Computed values

[DD-r2SCANH] pyrite-type GeN2 (space group Pa-3, no. 205): calculated direct gap Eg,dir = 4.484 eV